Simulation summary

Q: What does PBEsol on r2SCAN+rVV10 geometries give for a t-ZrO₂ (100) slab in vacuum (P42/nmc, 8 cation layers) (-3% biaxially strained bare slab, indexed to a 3.6 × 3.6 × 5.2 Å cell) (remark: not checked against measurements)?
A: The E_bulk(parent crystal, same strain) − E_bulk(monoclinic P21/c, unstrained) is 122.8 meV per cation.

Task: estimate the DFT-r2SCAN result for W migration by the interstitial mechanism in 4H-SiC (P63mc) (path: the lowest for long-range travel within one plane, charge 0) (remark: a rival form or path lies close; not checked against measurements).
Answer: energy barrier to migration with the cell volume changed hydrostatically by -1.5% 3.068 eV, energy barrier to migration with the cell volume changed hydrostatically by +1.5% 2.806 eV, migration barrier Em (ε_biaxial = -2%, (001) plane) 2.770 eV, migration barrier Em (ε_biaxial = +2%, (001) plane) 3.005 eV, migration energy at -1% strain under uniaxial stress along [100], most favorable orientation 2.833 eV and migration energy at +1% strain under uniaxial stress along [100], most favorable orientation 2.883 eV